DFT results

CuBSe2 (No. 12), at a temperature of 600 K / r²SCAN / Γ_4ph as a percentage of Γ_total for heat-carrying phonons 39